Computed values

According to revPBE, Cu2CdSnO4 [C2/m] ((100)-plane biaxial strain: -1.2%) has a theoretical E_g of 0.18 eV.